Calculated properties

At the r2SCAN level, ZnGaAlO₄ (Imma) shows a net magnetic moment μ of 0.0 μ_B/atom.
According to r2SCAN, V₁₂NiGa₃ (Pmmm) (remark: the magnetic order is undecided) has a net magnetic moment μ of 0.0 μ_B/atom.
At the r2SCAN+U level, NaMgVO₄ (Pnma) shows a net magnetic moment μ of 0.0 μ_B/atom.
At the r2SCAN+rVV10 level, RhAu7 (Fm-3m) shows a net magnetic moment μ of 0.0 μ_B/atom.